First-principles data

Task: estimate the DFT-r2SCAN result for HfVTi2S8 in P3m1.
Answer: highest spin moment of any atom 1.223 μB

Q: What does PBEsol+U give for Cs2NiF5 in P4/mmm (-2.4% uniaxial strain along [001])?
A: The highest spin moment of any atom is 2.197 μB.

Task: estimate the DFT-HSE06 result for CdRhF6 in R-3 (on the lattice of HgRhF6).
Answer: highest spin moment of any atom 0.799 μB

Task: estimate the DFT-HSE06 result for Cu2MnSnTeSe3 in Cm.
Answer: highest spin moment of any atom 4.548 μB